Simulation summary

Calculations on the initial uptake of HfCl4 after the inhibitor pyridine (100 Pa; a layer with a one-molecule gap in each cell wherever it stays) on clean Cu(111) vs. methylated amorphous SiO2 as a proxy for SiOCH, with Si-CH3 and OH densities of 2.8 and 1.4 nm⁻² (precursor partial pressure 10 Pa) with transition-state theory on optB88-vdW//r²SCAN+rVV10 (no better than guessing on published processes) (remark: r2SCAN+rVV10 missed its lab check on sticking probabilities; first steps on ideal surfaces, not a film's selectivity; one patch of a glass that a learned potential made; the limits are for a further step that takes 1 s or no time; the slab may have a lower form; this approach missed its lab check on selectivity; uptake on Cu(111) is rough) yield a lower bound on log10(r_uptake on Cu(111) / r_uptake on SiOCH) at 150 °C of -8.0, a lower bound on log10(r_uptake on Cu(111) / r_uptake on SiOCH) at 250 °C of -9.0, a lower bound on log10(r_uptake on Cu(111) / r_uptake on SiOCH) at 350 °C of -9.5, an upper bound on log10 of the uptake-rate ratio, Cu(111) to SiOCH, at 150 °C of 0.1, an upper bound on log10 of the uptake-rate ratio, Cu(111) to SiOCH, at 250 °C of 0.5 and an upper bound on log10 of the uptake-rate ratio, Cu(111) to SiOCH, at 350 °C of 1.0.